Computed values

formula	symmetry	system	theory	remark	result
amorphous-phase Ga2O3	-	O atom (bonded to 4 Ga; to 3 Ga without the defect; 3.01 Å from the defect) at interstitial H (charge +1; as a hydroxyl; nearest metals Ga at 2.4 Å, Ga at 2.5 Å, Ga at 2.8 Å, Ga at 3.0 Å and Ga at 3.1 Å)	DFT-r2SCAN	not checked against measurements; a learned potential made the glass; includes a lasting rearrangement of the glass; without the cell's charged background, about 0.2 eV higher per unit of positive charge; with the core hole its sign may differ	O 1s binding energy shift in the initial-state approximation, relative to the O mean in the pristine film 0.37 eV; defect-induced initial-state shift in the O 1s binding energy of the same atom 0.28 eV
wurtzite GaN	P63mc	Al on Ga's site next to Li on Ga's site, net spin 1 μB at charge -1 and 0 μB at charge -2	DFT-r2SCAN	this method missed its lab check	double acceptor level (2-/-) above Ev 0.70 eV; double acceptor level (2-/-) below Ec 1.66 eV